Formula	Symmetry	System	Theory	Remark	Result
Ta2Nb2Pt	Cm	-	r2SCAN+SOC	-	E_form -0.30 eV per atom
Ag2RbCsTe2	No. 164	-	DFT (r2SCAN)	without LO-TO splitting	highest optical phonon frequency at Γ 128 cm-1
AlTi4C2Se	No. 187	-	DFT (PBEsol)	-	ρ(300 K) 16.7 μΩ-cm
L12 AgPt3	No. 221	under uniaxial strain of +0.8% in the [001] direction	rVV10	without LO-TO splitting	highest optical phonon frequency at Γ 188 cm-1